According to PBE+D3(BJ), PtPBr (P3m1, trigonal) has a density of states within about 0.4 eV of the Fermi level of 0.161 states/eV per atom.
At the GGA-PBEsol level, PtRu₂ (Immm, orthorhombic) shows a density of states within about 0.4 eV of the Fermi level of 0.946 states/eV per atom.
At the r²SCAN level, neutral Hf on the In site in InHf₃N₄ (Pm3̄m, cubic) (supercell size: 32 atoms) shows a density of states within about 0.4 eV of the Fermi level of 0.275 states/eV per atom.
At the TPSS level, P-site Se in Hg₂PI (R3m, rhombohedral) (with 25% selenium) (remark: doubtful) shows a density of states within about 0.4 eV of the Fermi level of 0.202 states/eV per atom.
At the RPBE level, N-site P (site 3 of 4) in Ti₃Hf₄N₇ (R3̄m, rhombohedral) (with 14.3% phosphorus) shows a density of states within about 0.4 eV of the Fermi level of 0.384 states/eV per atom.
According to LDA, neutral Ga on the As site in Ga₃PAsSb (P3m1, trigonal) (supercell size: 24 atoms) has a density of states within about 0.4 eV of the Fermi level of 0.209 states/eV per atom.
At the GGA-PBEsol level, Mn-site Cu in AlAgMn₂ (P4/mmm, tetragonal) (with 25% copper) (remark: not the ground state) shows a density of states within about 0.4 eV of the Fermi level of 0.713 states/eV per atom, a spin polarisation near the Fermi level of -42.79 %, a net spin moment of the cell of 8.634 μB and a largest spin moment on one atom of 3.122 μB.
According to r²SCAN, a neutral vacant Ni site in NiCo₃Fe₄ (I4/mmm, tetragonal) (supercell size: 32 atoms) has a density of states within about 0.4 eV of the Fermi level of 0.558 states/eV per atom, a spin polarisation near the Fermi level of -52.22 %, a net spin moment of the cell of 72.73 μB and a largest spin moment on one atom of 3.126 μB.
At the GGA-PBE level, a 2D sheet of SnNbS₄ (remark: doubtful) shows a density of states within about 0.4 eV of the Fermi level of 0.348 states/eV per atom.
According to GGA-PBE, TaNbWP3 (Amm2) has a density of states within about 0.4 eV of the Fermi level of 0.337 states/eV per atom.
According to GFN1-xTB (tight binding), a neutral vacant S site in WNbS₂Se₂ (P6̄m2, hexagonal) (supercell size: 24 atoms) has a density of states within about 0.4 eV of the Fermi level of 0.651 states/eV per atom.
According to GGA-PBE, a neutral Ir-on-Al antisite in IrPtAl2 (P4/mmm) (32-atom cell) has a density of states within about 0.4 eV of the Fermi level of 0.278 states/eV per atom.
At the GGA-PBEsol level, Cu-site Au in Al₅Cu (Cmmm, orthorhombic) (on 1 of 6 sublattice sites) shows a density of states within about 0.4 eV of the Fermi level of 0.355 states/eV per atom.
According to SCAN, Ti-site vanadium (site 2 of 2) in Ti₃NbO₈ (Cmmm, orthorhombic) (on 1 of 6 sublattice sites) has a density of states within about 0.4 eV of the Fermi level of 0.319 states/eV per atom, a spin polarisation near the Fermi level of 36.22 %, a net spin moment of the cell of 3.05 μB and a largest spin moment on one atom of 2.110 μB.
According to GGA-PBEsol, Cu₃AlSc₄ (Im3̄m, cubic) has a density of states within about 0.4 eV of the Fermi level of 0.828 states/eV per atom.
At the rev-vdW-DF2 level, Al-site Ge (site 1 of 3) in Al₅Ni (C2/m, monoclinic) (+4.5% (001) biaxial strain ({111} of the parent cubic lattice), 5% Ge-doped) shows a density of states within about 0.4 eV of the Fermi level of 0.408 states/eV per atom.
At the GGA-PBE level, Ga₃AlCo₄ (Im3̄m, cubic) shows a density of states within about 0.4 eV of the Fermi level of 0.560 states/eV per atom, a shear modulus (Hill average) of 76.65 GPa, a Young's modulus (Hill average) of 201.2 GPa, a highest zone-centre vibration of the computed cell of 333.4 cm⁻¹, an energy of mixing from CoGa and CoAl in the Pm-3m structure of -0.331 meV/atom and a Poisson's ratio (Hill average) of 0.312.
At the LDA level, Se-site Cl in NbMoS₂Se₂ (P6̄m2, hexagonal) (with 25% chlorine) shows a density of states within about 0.4 eV of the Fermi level of 0.590 states/eV per atom.
According to LDA, Ni-site Li in NiCoFe₂ (P4/mmm, tetragonal) (with 12.5% lithium) has a density of states within about 0.4 eV of the Fermi level of 1.181 states/eV per atom, a spin polarisation near the Fermi level of -53.92 %, a net spin moment of the cell of 58.37 μB and a largest spin moment on one atom of 2.525 μB.
At the SCAN level, a neutral C interstitial in HfZrCN (R3m) (28-atom cell) shows a density of states within about 0.4 eV of the Fermi level of 0.224 states/eV per atom.
At the WC level, Zr3CN2 (Immm) shows a density of states within about 0.4 eV of the Fermi level of 0.285 states/eV per atom.
At the GGA-PBE level, neutral H in an interstitial position in Zr₂NbHfO₈ (Fmm2, orthorhombic) (supercell size: 24 atoms) (remark: doubtful) shows a density of states within about 0.4 eV of the Fermi level of 0.185 states/eV per atom.
At the GGA-PBE level, anti-CdI2-type Ti₂O (P3̄m1, trigonal) shows a density of states within about 0.4 eV of the Fermi level of 0.430 states/eV per atom.
According to GGA-PBEsol, La2BC3 (Amm2) has a density of states within about 0.4 eV of the Fermi level of 0.309 states/eV per atom and a highest zone-centre vibration of the computed cell of 1654 cm⁻¹.